Calculated properties

W2N [R-3m] by optB88-vdW//rev-vdW-DF2 (remark: not checked against measurements) => harmonic ΔG of formation from W(s) + N2(g) at 200 °C and 1 bar N2 -0.134 eV/atom, harmonic ΔG of formation from W(s) + N2(g) at 300 °C and 1 bar N2 -0.105 eV/atom, harmonic ΔG of formation from W(s) + N2(g) at 400 °C and 1 bar N2 -0.077 eV/atom
orthorhombic PtSi [Pnma] by rev-vdW-DF2 (remark: not checked against measurements) => temperature-dependent free energy of formation evaluated at 200 °C in the harmonic approximation -0.645 eV/atom, temperature-dependent free energy of formation evaluated at 300 °C in the harmonic approximation -0.647 eV/atom, temperature-dependent free energy of formation evaluated at 400 °C in the harmonic approximation -0.649 eV/atom